Calculated properties

At the DFT-HSE06 level, bcc niobium ((110) in-plane biaxial strain of -1.6%) shows a calculated band gap of 0.00 eV. In the lab, unstrained Nb (Im-3m) shows a band gap of 0 eV (a metal, no gap).

At the LAK level, gallium antimonate (space group #12) shows a calculated band gap of 2.42 eV.